DFT results

* carbon interstitial (C_i) in the vicinity of the Al2O3–4H-SiC(0001) interface, 1.0 Å into the amorphous Al2O3 from interface 1, the Si face, (0001), of 4H-SiC against Al2O3, bonded to 1 O + 1 Si at charge +2, bonded to 1 Al + 1 H + 1 O + 1 Si at charge -2: DFT-HSE06 (remark: one site in one model; includes a wider rearrangement of the stack; this method missed its lab check) effective correlation energy U (charge +1) 0.48 eV
* near-interfacial O_i defect in an a-HfO2/a-Al2O3 stack, d = 1.7 Å from interface 1 into a-Al2O3, first shell: 2 Al / 1 Hf (charge +2), 3 Al (charge -2): TASK (remark: one site in one model; includes a wider rearrangement of the stack; its depth differs with its charge; the same calculation in HSE06 missed its lab check) effective correlation energy U (charge -1) -0.58 eV
* Si_Hf near the o-Hf0.5Zr0.5O2(100)/a-SiO2 interface, 0.1 Å deep in the a-SiO2 layer measured from interface 1, bonded to 6 O: HISS (remark: one site in one model; includes a wider rearrangement of the stack; not converged with the cell's size; the same calculation in HSE06 missed its lab check) effective correlation energy U (charge -1) -0.67 eV
* P-site vacancy close to the Al2O3/InP(001) interface (In-terminated substrate), distance into InP from interface 1 of 2.0 Å, interface 1 being the upper (001) face of InP with cation termination, against Al2O3, neighbours 4 In: DFT-r2SCAN (remark: one site in one model; includes a wider rearrangement of the stack; the same calculation in HSE06 missed its lab check) effective correlation energy U (charge +2) -1.14 eV
* O-vacancy defect near the interface of an amorphous Y2O3 film on amorphous SiO2, 1.7 Å deep in the a-Y2O3 layer measured from interface 1, bonded to 4 Y: DFT-HSE06 (remark: one site in one model; not converged with the cell's size; a lower structure may be missing; this method missed its lab check) effective correlation energy U (charge +1) -0.61 eV
* H interstitial near the interface of SiO2 and Si0.5Ge0.5(001) strained to Si, 5.4 Å from interface 1 in a-SiO2, bonded to 1 O for q = +1 and to 1 Si for q = -1: TASK (remark: one site in one model; its depth differs with its charge; the same calculation in HSE06 missed its lab check) effective correlation energy U (charge 0) -0.43 eV
* interstitial-type O defect near the interface of an orthorhombic Hf0.5Zr0.5O2(100) layer on non-crystalline Al2O3, 0.6 Å into the orthorhombic Hf0.5Zr0.5O2 from interface 1, bonded to 1 Al + 1 Hf + 1 O + 1 Zr at charge +2, bonded to 1 Al + 1 Hf + 1 Zr at charge -2: HISS (remark: one site in one model; the defect moves or rebonds away from this site; the same calculation in HSE06 missed its lab check) effective correlation energy U (charge +1) -0.75 eV, effective correlation energy U (charge 0) 2.19 eV, effective correlation energy U (charge -1) -0.87 eV
* interstitial O near the interface of SiO2 on the polar faces of Al0.25Ga0.75N, 0.5 Å into the amorphous SiO2 from interface 2, the N face, (000-1), of Al0.25Ga0.75N against SiO2, bonded to 1 Ga + 1 Si at charge +2, bonded to 1 Ga + 1 Si at charge -2: DFT-HSE06 (remark: one site in one model; the defect moves or rebonds away from this site; its depth differs with its charge; this method missed its lab check) effective correlation energy U (charge 0) 2.63 eV
* near-interfacial In_i defect in an a-Al2O3/a-InGaZn4O7 stack, distance to interface 2 = 0.7 Å, in a-InGaZn4O7, CN(O) = 5 at q = +3, CN(O) = 5 at q = +1: DFT-r2SCAN (remark: one site in one model; includes a wider rearrangement of the stack; the defect moves or rebonds away from this site; not converged with the cell's size; the same calculation in HSE06 missed its lab check) effective correlation energy U (charge +2) -4.56 eV
* interstitial O near the interface of amorphous Al2O3 on amorphous InGa3Zn2O8, 0.2 Å into the amorphous Al2O3 from interface 1, bonded to 1 Ga + 1 O at charge +1, bonded to 2 Ga + 1 Zn at charge -2: HISS (remark: one site in one model; its depth differs with its charge; the same calculation in HSE06 missed its lab check) effective correlation energy U (charge 0) 0.81 eV, effective correlation energy U (charge -1) -0.63 eV
* H interstitial near the Al2O3/Al0.25Ga0.75N(0001) interface, z = 2.1 Å into the a-Al2O3 from interface 2, Al0.25Ga0.75N N face (000-1) against amorphous Al2O3, coordination 1 O (q = +1) and 2 Al (q = -1): DFT-r2SCAN (remark: one site in one model; its depth differs with its charge; the same calculation in HSE06 missed its lab check) effective correlation energy U (charge 0) -2.82 eV
* an O vacancy near the interface of amorphous HfO2 on monolayer MoS2, 3.0 Å into the amorphous HfO2 from interface 2, at a site bonded to 4 Hf: TASK (remark: one site in one model; a nearby site is lower; a lower state of another sort isn't counted; a lower structure may be missing; the same calculation in HSE06 missed its lab check) effective correlation energy U (charge +1) 0.08 eV
* Si vacancy near the SiO2/4H-SiC(11-20) interface, 4H-SiC region, 2.3 Å from interface no. 1, 4 C in the site's first coordination shell: HISS (remark: one site in one model; the defect moves or rebonds away from this site; a broken-symmetry spin state; the same calculation in HSE06 missed its lab check) effective correlation energy U (charge -1) 0.14 eV
* O_i close to the Ge(001)–HfO2 boundary, 1.1 Å into the Ge from interface 1, the upper (001) face of Ge against HfO2, bonded to 2 Ge at charge +2, bonded to 1 Ge + 1 Hf at charge -2: HISS (remark: one site in one model; includes a wider rearrangement of the stack; its rebonding leaves an atom further out short of a bond; not converged with the cell's size; its depth differs with its charge; the same calculation in HSE06 missed its lab check) effective correlation energy U (charge 0) 1.72 eV, effective correlation energy U (charge -1) -1.38 eV
* near-interfacial In_i defect in an a-HfO2/a-In3GaZn2O8 stack, in a-In3GaZn2O8, 0.7 Å from interface 1, bonded to 5 O when q = +3 and to 1 Hf + 3 O + 1 Zn when q = +1: DFT-r2SCAN (remark: one site in one model; the same calculation in HSE06 missed its lab check) effective correlation energy U (charge +2) -0.85 eV
* a Si vacancy near the interface of pseudomorphic Si0.5Ge0.5 on Si(001), 4.8 Å into the Si from interface 1, at a site bonded to 4 Si: DFT-HSE06 (remark: one site in one model; a nearby site is lower; a lower state of another sort isn't counted; this method missed its lab check) effective correlation energy U (charge +1) 0.05 eV